DFT results

r2SCAN+rVV10 predicts that triclinic C$_{10}$H$_{12}$N$_2$O$_2$S in P$\bar{1}$ has an electric field gradient V$_{zz}$ at S of 20.8 ×10²¹ V/m², a sulfur electric field gradient (EFG) asymmetry parameter of 0.74, an unsigned quadrupole coupling constant (QCC) of S of 34.9 MHz and a highest pure quadrupole resonance frequency of sulfur of 18.9 MHz.